NiSi (Pnma), vanadium on the silicon site by PBEsol (remark: not checked against measurements; it's magnetic in only some functionals) -> formation energy relative to that of V's most stable site (extreme Ni-rich limit, where a native defect costs no energy) 0.00 eV, formation energy relative to that of V's most stable site (extreme Si-rich limit, where a native defect costs no energy) 3.43 eV, formation energy relative to that of V's most stable site (chemical potentials midway between their two extremes) 1.36 eV
reaction Si(SiH3)3-SiH3 + OH⁻ (Si-Si cleavage, aqueous, Si cluster model), explicit solvation by 3 extra waters, 1 molar etchant, direct channel, not via an adduct by LC-ωPBE-D3(BJ)/SMD//B3LYP-D4 (remark: this method missed its lab check) -> Gibbs energy of the reactant complex relative to the separated reactants (25 °C) 36.6 kJ/mol, Gibbs energy of the first transition state relative to the separated reactants (Si-O forms, Si-Si breaks and H transfer, 25 °C) 76.9 kJ/mol, Gibbs energy of the intermediate relative to the separated reactants (with the bond broken and a new group on the center, 25 °C) 60.0 kJ/mol, Gibbs energy of the second transition state relative to the separated reactants (H transfer, 25 °C) 77.0 kJ/mol, Gibbs energy of the product complex relative to the separated reactants (25 °C) -37.8 kJ/mol
wurtzite-type AlN with yttrium substituted on 16.7% of the cation sites, (0001) growth plane, -1% biaxial strain, disorder represented by a single quasi-random Al40Y8N48 supercell by r2SCAN+rVV10 -> density 3.776 g/cm³, effective polar phonon frequency (perpendicular to c) 610 cm-1, effective polar phonon frequency (along c) 533 cm-1
pristine TiN(100), ordered monolayer of the thiol C11H24OS (R-SH → RS* + ½ H2, R = 11-hydroxyundecyl), molecular coverage 3.74 nm⁻², 1 per periodic cell by rev-vdW-DF2 -> number of gauche bonds in the tails 0 per cell, mean number of bonds to the surface 2 per molecule, mean bond length from the molecule's S to the surface's Ti 2.63 Å
Y,Ta co-doped antipolar orthorhombic Pbca HfO2 with 3.12% Y and 3.12% Ta on the cation sites, zero external stress, random alloy modelled by one Hf30YTaO64 SQS by r2SCAN (remark: not checked against measurements) -> shortest edge of the pseudocubic cell 5.012 Å, middle edge of the pseudocubic cell 5.068 Å, longest edge of the pseudocubic cell 5.233 Å
oxygen vacancy in 1:1:2 amorphous In-Ga-Zn oxide (In:Ga:Zn cation ratio), 3-site average, 2 In + 2 Zn around O by HSE06 (remark: a learned potential made the glass; not checked against measurements; the RPA puts such levels lower in energy; some of its traps are shallow in r2SCAN, and may ionise in a larger cell) -> transition level below conduction band (+2/0, with both charges kept at one site) 0.39 eV
interstitial O at the asymmetric 35.4° grain boundary (1 -4 1)/(-11 -4 5) (Σ27) in bcc W, site ranked 3 of 88 from the most stable by a learned potential, 0.78 solute atoms per nm² by RPBE (remark: not checked against measurements) -> segregation energy from its most stable site in bulk W (negative if bound) -3.03 eV
C2H4 adsorbed on α-cristobalite SiO2(101) with 4.9 Si-CH3 per nm², coverage 0.61 per nm², intact by r2SCAN+rVV10 -> deformation energy of the surface 0.02 eV, deformation energy of the adsorbate 0.00 eV, interaction energy of the deformed adsorbate and surface -0.22 eV, nonlocal dispersion term of the adsorption energy -0.15 eV, zero-point energy change on adsorption 0.03 eV, highest harmonic wavenumber of the adsorbate 3216 cm-1
gas-phase dissociation Ru(EtCp)Me⁻ → RuMe⁻ + EtCp by ωB97M-V//ωB97X-D3(BJ) (remark: not checked against measurements; a ground state's spin is unsure; spin-contaminated) -> dissociation energy at 0 K 3.58 eV
gas-phase reaction Si(CH3)3(NHSi(CH3)3) + cyclo[CH2SiH2CH2SiH2] → Si(CH3)3(CH2SiH2CH2SiH2NHSi(CH3)3), second reactant: a molecular model of a carbosilane ring of two Si; surface modeled: a low-k organosilicate by PW6B95-D3(BJ)//ωB97X-D3(BJ) (remark: not checked against measurements) -> activation enthalpy at 298 K (from separated reactants, singlet path) 149.6 kJ/mol
Mn-doped m-Hf0.5Zr0.5O2 (P21/c), 6.25 cat% Mn, with 3.12% compensating O vacancies, zero external stress, random alloy modelled by one Hf15Zr15Mn2O62 SQS by PBEsol (remark: not checked against measurements) -> mean optical permittivity 5.13
WRh3 (P6_3/mmc), r2SCAN-optimized geometry by LAK -> ballistic conductance per area (across the (0001) plane) 0.772 ×10¹⁵ S/m², ballistic conductance per area (across the (10-10) plane) 0.609 ×10¹⁵ S/m², ballistic conductance per area (across the (11-20) plane) 0.599 ×10¹⁵ S/m², ballistic conductance per area (across the (10-11) plane) 0.768 ×10¹⁵ S/m²
ZrO2(001) (monoclinic phase, bare surface), etch step *Zr + *OH + HF(g) → *Zr-F + H2O(g) (HF turning OH into H2O; once the site has reacted with 1 HF), in-plane supercell area: 1.07 nm2 by HSE06-D3(BJ)//r2SCAN+rVV10 (remark: not checked against measurements; a barrierless path may exist; a lower path may exist; the surface is metastable, as it has a lower form) -> activation barrier (from the adsorbed state) 0.64 eV, transition-state energy (relative to the separated reactants) -0.12 eV, reverse barrier (from the adsorbed products) 0.71 eV
solid Nb(dmamp)2(NtBu)Cl, molecular crystal, space group P21/c, 4 formula units per primitive cell, hypothetical packing copied from the Ta analogue by r2SCAN-D4//rev-vdW-DF2 (remark: the same calculation in rev-vdW-DF2 missed its lab check on differences between like compounds) -> static sublimation energy (no vibrations) 107.9 kJ/mol, sublimation enthalpy at 298 K (estimated as the static energy minus 2RT) 102.9 kJ/mol, D4 dispersion part of the static sublimation energy 74.6 kJ/mol
amorphous Al2O3 film on amorphous InGaZn4O7, mean line of the regular O atoms inside the amorphous Al2O3 in a stack by PBEsol ΔSCF on HSE06 geometries (remark: one small model of the interface; includes this model's interface dipole) -> core-level O 1s binding energy (from the valence band maximum of amorphous InGaZn4O7, calibrated to one measured line) 529.57 eV
Ru(0001) surface with a 1/4 ML p(2×2) oxygen adlayer in hcp hollow sites, O atom (bonded to O, and to 2 Ru of the surface) of intact adsorbed O2, at a coverage of 0.99/nm² by r2SCAN+rVV10 (remark: at best metastable, as a reacted form is lower) -> bond length O-O 1.44 Å, shortest bond length O-Ru (to the surface) 2.09 Å, longest bond length O-Ru (to the surface) 2.10 Å, height above the adsorbate-free surface's top heavy atom 0.5 Å
•Si≡O3 defect near the interface of SiO2 on Si-strained Si0.5Ge0.5(001), 3.2 Å from interface 2 on the amorphous SiO2 side by HISS (remark: one site in one model; one charge is only metastable; the same calculation in HSE06 missed its lab check) -> transition level above valence band of Si0.5Ge0.5 (+1/0) -0.28 eV, transition level above valence band of Si0.5Ge0.5 (0/-1) 1.35 eV
an N dangling bond (backed by three Al) with O in place of the N near the interface of Al2O3 on Al0.25Ga0.75N(0001), 1.3 Å into the Al0.25Ga0.75N from interface 2, the N face, (000-1), of Al0.25Ga0.75N against Al2O3 by HSE06 (remark: one site in one model; this method missed its lab check) -> transition level above valence band of Al0.25Ga0.75N (+1/0) 0.68 eV
decomposition of adsorbed SiH3CH2CHCH2 to adsorbed CH2CHCH2 and adsorbed SiH3 on Co/Si-terminated CoSi(100) by rev-vdW-DF2 (remark: not checked against measurements) -> reaction energy (each species adsorbed separately) -0.19 eV
MoSi2-type Ti2Zn, r2SCAN-optimized geometry by HSE06 + Boltzmann transport with a constant mean free path (remark: the same calculation in r2SCAN missed its lab check) -> ordinary weak-field Hall coefficient at 295 K (negative if electron-like) (field along a) -0.646 ×10⁻¹⁰ m³/C, ordinary weak-field Hall coefficient at 295 K (negative if electron-like) (field along c) -0.483 ×10⁻¹⁰ m³/C, ordinary weak-field Hall coefficient at 295 K (negative if electron-like) (averaged over directions) -0.591 ×10⁻¹⁰ m³/C
Si substituting for Mo at the Σ9 (114)[1-10] symmetric tilt grain boundary in bcc Mo, 36-site bicrystal, 4.5 Å wide at its narrowest, GBs every 14 Å, one Si atom per 0.21 nm² of GB, strained along the GB normal at 0 K with lateral lattice constants fixed, ε = 0 at the pristine bicrystal length, positive = tensile by PBEsol -> normal stress (at 0% strain) 7.2 GPa, normal stress (at 3% strain) 15.8 GPa, normal stress (at 6% strain) 21.9 GPa, normal stress (at 9% strain) 26.3 GPa, normal stress (at 12% strain) 27.4 GPa
bare m-HfO2(001) + 11.4 HCl(ads)/nm² in a rearranged geometry, in-plane supercell area: 1.05 nm2 by HSE06//r2SCAN+rVV10 (remark: a rebuilt layer, which a real surface needn't reach) -> highest occupied level of the slab's upper half (relative to vacuum) -8.86 eV, lowest unoccupied level of the slab's upper half (relative to vacuum) -3.25 eV
amorphous TiO2 film surface with an areal OH density of 4.1/nm², reaction O-H* + Hf(MeCp)2Me2 → O-Hf(MeCp)Me2* + MeCpH (Hf(MeCp)2Me2 = dimethylbis(methylcyclopentadienyl)hafnium), 1.46 nm² periodic slab model by r2SCAN+rVV10 (remark: this method missed its lab check on barriers; one patch of a glass that a learned potential made) -> activation barrier (from the adsorbed state) 1.02 eV, transition-state energy (relative to the separated reactants) -0.19 eV
4H-SiC(0001):H (one Si–H bond per topmost Si), MoOCl4 adsorbed, 0.98 nm² periodic slab model by r2SCAN+rVV10 (remark: an electron probably moves on adsorption; on the hexagonally stacked one of this polytype's two terraces) -> shortest distance from the molecule's Cl to the surface's H 3.07 Å, net Bader charge of the adsorbed molecule -0.03 e
polar Pca2₁ ZrO2 with cation-site fractions of 12.5% In and 12.5% Nb, zero external stress, random alloy modelled by one Zr24In4Nb4O64 SQS by r2SCAN+rVV10 -> volume per cation site 33.75 Å³, mean polar displacement of the anions from their fluorite sites 0.283 Å
gaseous AuCl(PF3), name: chloro(trifluorophosphine)gold by ωB97M-V//ωB97X-D3(BJ) -> Cl 3p share of the orbital emptied by vertical ionization 87 %, Au 5d share of the orbital emptied by vertical ionization 9 %, root-mean-square radius of the orbital emptied by vertical ionization 1.5 Å
SiH3CH3 on the Sc/Si-terminated ScSi(010) surface (c < a < b setting) by optB88-vdW//rev-vdW-DF2 (remark: the same calculation in rev-vdW-DF2 missed its lab check on binding energies) -> harmonic free energy of adsorption at 10 Pa (200 °C) 0.00 eV, harmonic free energy of adsorption at 10 Pa (300 °C) 0.23 eV, harmonic free energy of adsorption at 10 Pa (400 °C) 0.46 eV
amorphous In2O3, hydroxyl's O at an O vacancy holding two H (charge +2) by r2SCAN ΔSCF (remark: a learned potential made the glass; without the cell's charged background, about 0.2 eV higher per unit of positive charge) -> core-level O 1s binding-energy shift (relative to its element's mean in the defect-free film, mean over 4 sites) 2.13 eV, core-level O 1s binding-energy shift (relative to its element's mean in the defect-free film, lowest of 4 sites) 1.76 eV, core-level O 1s binding-energy shift (relative to its element's mean in the defect-free film, highest of 4 sites) 2.65 eV
Ir(111) surface with a 1/4 ML (2×2) oxygen overlayer in fcc hollow sites, surface Ir atom (bonded to 9 Ir, and to 2 C of the adsorbate; 1.0 Å below the adsorbate-free surface's top heavy atom) beside intact adsorbed pyrrole, at a coverage of 0.98/nm² by r2SCAN+rVV10 (remark: a bond of the surface opens) -> shortest bond length Ir-Ir 2.69 Å, longest bond length Ir-Ir 2.88 Å, shortest bond length Ir-C (to the adsorbate) 2.16 Å, longest bond length Ir-C (to the adsorbate) 2.23 Å
amorphous silicon oxycarbide with 9% C and no H (modelled as Si42C10O64), one CO2 molecule, at one cell's bottleneck, in a ring of 9 Si and 9 O atoms, centred 2.43 Å from the nearest atom of the undisturbed glass, closest contact C to O 2.52 Å by transition-state theory on r2SCAN+rVV10 (remark: not checked against measurements; the glass is a bond-switching model; for the intact gas, which may also react with the glass; uncertain by an order of magnitude or more; a real film may be far more permeable) -> log10 of the permeability in mol/(m s Pa) (that cell's, dilute gas, 200 °C) -17.6, log10 of the permeability in mol/(m s Pa) (that cell's, dilute gas, 400 °C) -16.9, log10 of the permeability in mol/(m s Pa) (that cell's, dilute gas, 900 °C) -16.1
bare AlN(10-10), C atom (in C3H9Si; bonded to 3 H and Si, and to Al of the surface) of reacted SiMe4 (split into C3H9Si (on Al and N) and CH3 (on Al)), coverage 1.08 per nm² by HSE06 ΔSCF on r2SCAN+rVV10 geometries (remark: not checked against measurements; other products may be lower) -> core-level C 1s binding-energy shift (relative to C bonded to 3 H and Si in gaseous SiMe4) 0.08 eV
the gas-phase dissociative electron attachment e⁻ + InMe2Br → InMeBr⁻ + CH3 by r2SCAN-D4//ωB97X-D3(BJ) (remark: not checked against measurements) -> thermochemical threshold energy at 0 K 0.32 eV